Calculated properties

With DFT (r2SCAN), we obtain for Zn6InGa2 (P4/mmm) a formation energy of 0.1 eV per atom.
Calculations on HfZnAl (P-6m2) with DFT (r2SCAN) yield an absorption of a small sphere in water (400 to 700 nm) of 12 μm²/μm³ and an absorption of a small sphere in water (700 to 1350 nm) of 5.4 μm²/μm³.
With DFT (r2SCAN), we obtain for Sc3CuAu2Zn3 (P-62m) an electrons per atom (filled shells, Zn 3d) of 10 and a band centre from the Fermi level (filled shells, Zn 3d) of -7.31 eV.
Calculations on Mo4Rh5Zn (P4/mmm) with DFT (r2SCAN) yield a nearest neighbours (Rh–Zn) of 2.63 Å and a nearest neighbours (Mo–Rh) of 2.67 Å.